When GaCd2LiTe4 [I-42m] is calculated with DFT (r2SCAN) (remark: without LO-TO splitting), the highest zone-center phonon is 295 cm⁻¹.
When BiMn3I3 [Pm] (on the lattice of Zn3BiI3) is calculated with DFT (r2SCAN), the density of states within about 0.2 eV of the Fermi level is 0.310 states/eV per atom, the spin polarisation near the Fermi level is -80.35 % and the largest spin moment on one atom is 4.594 μB.
We ran DFT (r2SCAN) on Ca2Sn3O8 [C2/m] (at 15 GPa) (remark: without LO-TO splitting) and found that its highest zone-center phonon is 693 cm⁻¹.
When MgRb2GeO4 [I-4] is calculated with SevenNet-l3i5 (machine-learned potential), the shear modulus (Hill average) is 22.91 GPa, the Young's modulus (Hill average) is 60.24 GPa, the elastic constant C11 is 112.5 GPa, the elastic constant C12 is 24.41 GPa, the elastic constant C13 is 44.13 GPa and the elastic constant C33 is 55.96 GPa.
We ran DFT (PBEsol) on Bi4AuIn3 [I-42m] and found that its calculated band gap is 0.00 eV.
We ran MACE-MPA-0+D3(BJ) (machine-learned potential) on In3Ga5P2As6 [R3m] (+0.8% biaxial strain in the (0001) plane) and found that its volume is 24.6 Å³ per atom.
When MoMgSrBaO6 [F-43m] is calculated with DFT (PBEsol), the lowest optical phonon at the zone centre (negative if imaginary) is -66.66 cm⁻¹, the mean electronic relative permittivity is 4.929, the long-wavelength refractive index (mean over directions) is 2.220 and the birefringence (extraordinary less ordinary index) is 0.000.
When SnGe3Si2N8 [R3m] is calculated with PET-OMat-S (machine-learned potential), the formation energy is -0.21 eV per atom.
We ran MACE-MPA-0 (machine-learned potential) on RhAs [P63/mmc] (remark: without LO-TO splitting) and found that its highest zone-center phonon is 184 cm⁻¹.
When CsK3AuCl3 [Pm-3m] is calculated with HISS+SOC, the calculated smallest direct gap is 4.525 eV.
When InAl3Ta2 [Fmmm] is calculated with DFT (PBEsol), the elastic Debye temperature is 269.4 K.
We ran BLYP on GeSi5C5Sn [P3m1] and found that its calculated band gap is 0.00 eV.
When PbGe [P63mc] is calculated with DFT (PBEsol), the volume is 31.5 Å³ per atom.
We ran DFT (r2SCAN) on Cd2GeTe4 [I-4] and found that its electron effective mass is 0.13 electron masses.
When Ge5Sn3 [R3m] is calculated with TPSS, the calculated band gap is 0.00 eV.
When Al4Ga2N3As3 [P3m1] is calculated with PET-MAD-S 1.6 (machine-learned potential) (remark: without LO-TO splitting), the highest zone-center phonon is 749 cm⁻¹.
When SrScAgSe3 [Cmcm] is calculated with DFT (PBEsol), the electron effective mass is 0.72 electron masses.
When Cr2CSn [P63/mmc] is calculated with SevenNet-0 (machine-learned potential), the elastic constant C44 is 45.23 GPa, the Poisson's ratio (Hill average) is 0.380, the longitudinal speed of sound in a polycrystal is 5.257 km/s, the transverse speed of sound in a polycrystal is 2.312 km/s and the elastic Debye temperature is 333.0 K.
We ran HSEsol on SnAg2MgSe4 [I-42m] and found that its calculated smallest direct gap is 0.915 eV.
When Bi3SbS3Te3 [Pm] (-2.4% uniaxial strain along [010], other dimensions held) is calculated with r²SCAN+D3(BJ), the energy relative to the unstrained cell is 4.772 meV/atom and the uniaxial stress, positive in tension is -2.156 GPa.
When NiAlGe [F-43m] is calculated with HISS, the density of states within about 0.2 eV of the Fermi level is 0.257 states/eV per atom and the mean Fermi velocity is 11.82 10⁵ m/s.
When MoZrN [P4/nmm] (at 4 GPa) is calculated with MN15-L, the density of states within about 0.2 eV of the Fermi level is 0.389 states/eV per atom.
We ran DFT-LDA on Y2O2Te [P-3m1] and found that its hole mass (harmonic mean over directions) is 0.338 m_e.
We ran MGGAC on MoN2 [P63/mmc] and found that its calculated smallest direct gap is 1.241 eV.